Simulation summary

Crystal, Space group, System, Method, Average volume per atom [Å3/atom]
Au2HgSnSe4, I-42m, -, vdW-DF-C09, 27.8
ScIn2P2As, P-6m2, at 1.5 GPa, PBE+D3(BJ), 25.8